Simulation summary

compound  space group  functional  calculated minimum direct energy gap [eV]  VRH shear modulus G [GPa]  Young's modulus (Voigt–Reuss–Hill average) [GPa]  elastic modulus C<sub>11</sub> [GPa]  elastic modulus C<sub>12</sub> [GPa]  elastic modulus C<sub>13</sub> [GPa]
Cr<sub>2</sub>O<sub>8</sub>PbSr  I-4m2  CAM-B3LYP+SOC  6.991  18.89  51.60  107.1  18.70  44.70